crystal & space group & functional & remark & net magnetic moment [μB/atom] \\
\hline
SmIn₆Sb & Cmcm, orthorhombic & r2SCAN & 4f moments left out & 0.00 \\